Simulation summary

We ran r²SCAN+rVV10 on a w-Al0.67Sc0.33N(0001) capacitor (Pt(001) electrodes, shorted, V = 0) (8 cation planes thick, ordered alloy with zigzag chains of the rarer cation, fcc Pt strained to fit the film, abrupt single-domain model, at the interface that the polarization points toward) (remark: not checked against measurements; the electrode is strained by up to 5.8%) and found that its interfacial N–Pt contact density (N in the film, Pt in the electrode) is 2.4 per nm², its shortest N(film)–Pt(electrode) distance is 2.33 Å, its average N(film)–Pt(electrode) contact distance is 2.36 Å, its interfacial Al–Pt contact density (Al in the film, Pt in the electrode) is 14.5 per nm², its shortest Al(film)–Pt(electrode) distance is 2.52 Å and its average Al(film)–Pt(electrode) contact distance is 2.68 Å.